Simulation summary

Formula  Space group  Case  Theory  κL along a in a single 100 nm grain [W/(m K)]  Lattice thermal conductivity along the b axis within a single 100 nm grain [W/(m K)]  Grain-interior phonon thermal conductivity parallel to c at 100 nm grain size [W/(m K)]
Fe(SeO₄)F  P-1  calculated at 600 K  r2SCAN+U  1.7  1.6  1.8
yttrium sesquichloride (Y₂Cl₃)  C2/m  calculated at 300 K  r2SCAN+rVV10  1.5  4.6  1.8
Rb₃CuO₂  P2₁/c  calculated at 300 K  r2SCAN  0.68  0.66  0.62
ZnAl2Te2Se2  P1  at 300 K  r2SCAN+rVV10  3.4  3.6  4.1
MgZn₃(CO₃)₄  R-3  calculated at 600 K  r2SCAN  2.6  2.6  2.2
Cd₄Te₂SeS  I-42m  calculated at 300 K  r2SCAN+rVV10  1.8  1.8  1.4
CaBiO₃  R3  calculated at 600 K  r2SCAN  1.6  1.6  1.5
jeppeite (potassium hexatitanate)  -  calculated at 600 K  r2SCAN  1.6  3.0  2.4